Computed values

LiNiTiO4 (Imma, No. 74) by r2SCAN+U → calculated density 4.17 g cm⁻³, formation energy ΔE_cp relative to the most competing phases 42 meV/atom